Simulation summary

- AlCuPt2 (P4/mmm), gold dopant on a copper site, substitution level 1/8: LDA (VWN) DOS within ~0.4 eV of EF 0.212 states/eV per atom
- Al5Ir4Ta (P4/mmm), hafnium dopant on a tantalum site, substitution level 1/4: r²SCAN+SOC DOS within ~0.4 eV of EF 0.236 states/eV per atom
- HfSe8TaZr2 (C2/m): r²SCAN+D3(BJ) DOS within ~0.4 eV of EF 0.290 states/eV per atom
- Sn3Ge8C3 (Cm), neutral Sn vacancy (site 2 of 3), 42-atom cell: PBEsol DOS within ~0.4 eV of EF 0.183 states/eV per atom
- W2V2S5Se3 (P3m1): vdW-DF2 DOS within ~0.4 eV of EF 0.225 states/eV per atom, spin polarization P close to the Fermi level -45.34 %, highest spin magnetic moment among all atomic sites 1.068 μ_B
- CoNiZr2 (P2_1/m): HSE06 DOS within ~0.4 eV of EF 0.573 states/eV per atom
- C3Nb2Ta (C2/m), oxygen dopant on a carbon site (site 1 of 2), substitution level 1/18: PBEsol DOS within ~0.4 eV of EF 0.342 states/eV per atom
- Fe2CoNi (P-6m2): r2SCAN DOS within ~0.4 eV of EF 0.908 states/eV per atom, spin polarization P close to the Fermi level -70.05 %, highest spin magnetic moment among all atomic sites 2.778 μ_B
- C3Si2W (P3m1): WC DOS within ~0.4 eV of EF 0.301 states/eV per atom
- BiCu3Se4 (Pmn2_1), cadmium dopant on a copper site (site 1 of 2), substitution level 1/12: r²SCAN+rVV10 DOS within ~0.4 eV of EF 0.587 states/eV per atom
- Ge2Ni3 (P2/c), arsenic dopant on a germanium site (6-fold site), substitution level 1/12: MS-PBEl DOS within ~0.4 eV of EF 0.503 states/eV per atom
- Cu11Al (P-62m), Pd substituting for Cu (site 4 of 4), 1 in 33: r2SCAN (remark: doubtful) DOS within ~0.4 eV of EF 0.285 states/eV per atom